We ran PBE0-D3(BJ)/SMD//B3LYP-D4 on the oxidation of the SiGe model compound GeH(SiH3)(OH)–H at the Ge–H bond with HO2⁻ in aqueous solution (3 further explicit waters, etchant at 1 mol/L, multistep oxidation) (remark: this method missed its lab check; the change with temperature is unreliable; ωB97M-V's barriers for Ge and SiGe are far above those from measured etch rates) and found that its decadic logarithm of the Eyring–Polanyi rate per bond in s⁻¹ at 80 °C with etchant at 1 mol dm⁻³ is -3.3.

We ran a collision-limit estimate on ωB97M(2)//PBE0-D3(BJ) on the gas-phase reaction TeMe(tBu) → TeMe + tBu (remark: not checked against measurements; spin-orbit coupling is treated only roughly) and found that its upper limit of log10 k∞ (k∞ in s⁻¹) at 200 °C is -3.5, its upper limit of log10 k∞ (k∞ in s⁻¹) at 300 °C is 0.4 and its upper limit of log10 k∞ (k∞ in s⁻¹) at 400 °C is 3.2.

We ran hybrid DFT (HSE06) on Ga_{In} in bixbyite indium oxide (charge +1, spin 1/2, on the In site with 6 O at a mean 2.18 Å, about C1 symmetry, nucleus: In with 6 O at 2.12 to 2.23 Å, 2.23 Å from the atom with the most spin) (remark: the isotropic part lacks core polarization) and found that its Fermi contact hyperfine parameter a of ¹¹⁵In is -171 MHz and its ¹¹⁵In dipolar hyperfine coupling T (A∥ = A_iso + 2T) is -4.53 MHz.

We ran PBEsol (partly with r2SCAN force constants) + T-matrix and Boltzmann transport on P_{Si} in zinc blende Ge0.5Si0.5 (ordered model, charge +1, no free-carrier scattering, 1e20 defects/cm³) (remark: the same calculation in r2SCAN missed its lab check on dopants that give free carriers; the real, disordered material conducts heat much less well) and found that its phonon thermal conductivity k_ph at room temperature for a Casimir length of 20 nm is 9.17 W/m-K, its phonon thermal conductivity k_ph at room temperature for a Casimir length of 100 nm is 23.8 W/m-K and its phonon thermal conductivity k_ph at room temperature for a Casimir length of 1000 nm is 54.7 W/m-K.

When r-TiO2 (rutile phase) ((001) film clamped to the lattice of RuO2, space group P42/mnm, the ideal rutile cell's axes a ≤ b) is calculated with r2SCAN+rVV10 (remark: this method missed its lab check; r2SCAN+rVV10 missed a lab check of how strain shifts anatase's soft mode; undoped rutile TiO2 comes out much too soft), the polar soft-mode frequency ω_SM along a is 146 1/cm, the soft-mode frequency along the b axis is 146 1/cm, the soft-mode frequency (E ∥ c) is 142 1/cm, the soft-mode fraction of the ionic dielectric constant along a is 0.96, the ratio of the soft-mode dielectric strength to the ionic permittivity along b is 0.96 and the relative weight of the soft mode in the phonon part of the permittivity (E ∥ c) is 1.

When an In atom (bonded to 5 O; 3.09 Å from the defect) at interstitial H (charge -1; as a hydroxyl; nearest metals Ga at 2.2 Å, Zn at 2.2 Å, Ga at 2.5 Å, Zn at 2.6 Å and In at 3.1 Å) in amorphous oxide with a metal composition of In:Ga:Zn = 4:2:3 is calculated with HSE06 on r2SCAN geometries (remark: such values missed their lab check, which had only other elements; a learned potential made the glass; metals trap two of the electrons, and in HSE06 such forms are almost never as stable as charge +1; includes a lasting rearrangement of the glass), the ¹¹⁵In quadrupolar coupling constant C_Q is 236 MHz.

We ran DFT (r2SCAN) on a Ga atom (bonded to 4 O; 3.80 Å from the defect) at an O vacancy holding two H (charge +2; as one H on metal and a hydroxyl; the missing O was bonded to 2 In and 2 Zn; nearest metals In at 1.9 Å, In at 2.1 Å, Zn at 2.4 Å, Zn at 3.1 Å and Ga at 3.6 Å) in low-density non-crystalline InGaZnO4 (mass density 5.53 g/cm³) (remark: not checked against measurements; a learned potential made the glass; without the cell's charged background, about 0.2 eV higher per unit of positive charge; with the core hole its sign may differ) and found that its initial-state gallium 1s core-electron binding energy minus its mean value in the film without defects is 0.02 eV and its change in the atom's initial-state Ga 1s binding energy on introducing the defect is 0.06 eV.

When the formation of the NbOF2⁺/F⁻ ion pair in electron collisions with free NbOF3 molecules is calculated with r2SCAN-D4//ωB97X-D3(BJ) (remark: not checked against measurements), the thermodynamic energy threshold E_thr at 0 K is 11.74 eV.